{"formula": "niobium(IV) selenide", "sg": "R-3m", "xc": "rev-vdW-DF2", "electronic DOS in a window of about ±0.4 eV centered on the Fermi energy [states/eV per atom]": 0.549}
{"formula": "GaCuBeTe3", "sg": "Cm", "xc": "HSE06", "density [g/cm3]": 5.640, "average nearest-neighbor distance [Å]": 2.489, "unit-cell edge length a [Å]": 13.82, "cell length b [Å]": 4.173, "unit-cell parameter c [Å]": 5.933, "β angle of the conventional unit cell [degrees]": 115.3}
{"formula": "InNi6W", "sg": "P4/mmm", "xc": "r2SCAN", "volume per atom [A^3/atom]": 12.1}
{"formula": "NaIn2BiI6", "sg": "R3", "xc": "PBEsol", "ε(0)": 14.2}